Sr$_{2}$Ag$_{3}$AuGa$_{4}$ (P$\bar{4}$m2)
functional: DFT-r2SCAN
optical absorption per unit volume of a small spherical particle in water between 400 and 700 nm: 30 μm²/μm³
optical absorption per unit volume of a small spherical particle in water between 700 and 1350 nm: 3.8 μm²/μm³

SrPdIn (Pbcm)
functional: DFT-r2SCAN
optical absorption per unit volume of a small spherical particle in water between 400 and 700 nm: 29 μm²/μm³
optical absorption per unit volume of a small spherical particle in water between 700 and 1350 nm: 4.8 μm²/μm³

SrCa$_{3}$Ni (Pm$\bar{3}$m)
functional: DFT-r2SCAN
optical absorption per unit volume of a small spherical particle in water between 400 and 700 nm: 46 μm²/μm³
optical absorption per unit volume of a small spherical particle in water between 700 and 1350 nm: 7.2 μm²/μm³

YPd$_{2}$Sn$_{2}$ (P4/nmm)
functional: DFT-r2SCAN
optical absorption per unit volume of a small spherical particle in water between 400 and 700 nm: 23 μm²/μm³
optical absorption per unit volume of a small spherical particle in water between 700 and 1350 nm: 6.2 μm²/μm³

La2Pd2Zn (P4/mbm)
functional: DFT-r2SCAN
optical absorption per unit volume of a small spherical particle in water between 400 and 700 nm: 22 μm²/μm³
optical absorption per unit volume of a small spherical particle in water between 700 and 1350 nm: 5.5 μm²/μm³

Zr3Ru2In (P4/mmm)
functional: DFT-r2SCAN
optical absorption per unit volume of a small spherical particle in water between 400 and 700 nm: 12 μm²/μm³
optical absorption per unit volume of a small spherical particle in water between 700 and 1350 nm: 3.4 μm²/μm³

Mg$_{2}$IrAl$_{3}$ (R$\bar{3}$m)
functional: DFT-r2SCAN
optical absorption per unit volume of a small spherical particle in water between 400 and 700 nm: 15 μm²/μm³
optical absorption per unit volume of a small spherical particle in water between 700 and 1350 nm: 4.3 μm²/μm³

Pd$_{2}$AgGa$_{8}$ (C2/m)
functional: DFT-r2SCAN
optical absorption per unit volume of a small spherical particle in water between 400 and 700 nm: 9.0 μm²/μm³
optical absorption per unit volume of a small spherical particle in water between 700 and 1350 nm: 2.7 μm²/μm³